Simulation summary

With PBEsol, we obtain for Pt substituting for Ir in IrAg2Zn5 (space group C2/m) (1 in 4) a substitution energy of -0.61 eV.